Computed values

| Compound | Case | Theory | Remark | IR intensity per cell with the field normal to the surface [km/mol] |
|---|---|---|---|---|
| low-cristobalite SiO$_{2}$(101) (single-silanol coverage: 4.9 nm⁻²) | band of the symmetric In-C stretch of CH3 bonded to In (one mode per cell) at the reacting site after the step O-SiMe3* + InMe3 → O-InMe2* + SiMe4 (earlier: SiMe3(NMe2) binds at O-H and loses NMe2 as HNMe2), 1.6 nm² surface cell | r2SCAN+rVV10 | not checked against measurements; the product may have lower forms; less sure, as it couples to atoms that were held | 3.4 |